Q: What does r2SCAN give for a Co3Ge4(100) slab [#12]?
A: The surface energy σ is 1.4 J/m2.

Task: estimate the r²SCAN+rVV10 result for a CuAu-I ordered In0.5Ga0.5As(112) slab.
Answer: surface energy σ 0.7 J/m2

Task: estimate the r2SCAN result for an ordered In0.5Ga0.5As0.5P0.5(01-15) slab [#160].
Answer: surface energy σ 0.8 J/m2

Q: What does r²SCAN+rVV10 give for the (20-1) surface of HgXe7I8F56 [C2/m]?
A: The surface energy σ is 0.2 J/m2.

Q: What does r2SCAN give for the (0001) surface of HfZr2Se6 [P-3m1]?
A: The surface energy σ is 0.0 J/m2.

Q: What does r²SCAN+rVV10 give for a 3C-GaP(331) slab (remark: may be polar)?
A: The surface energy σ is 1.4 J/m2.
In the lab, GaP (F-43m) shows a surface energy of 2 J/m² (single crystal, (111) face, indentation bend fracture).

Task: estimate the r2SCAN result for the (001) surface of Sr8V6O19 [C2/m].
Answer: surface energy σ 1.0 J/m2

Task: estimate the r²SCAN+rVV10 result for a Hg2BeTe3(310) slab [#36].
Answer: surface energy σ 0.3 J/m2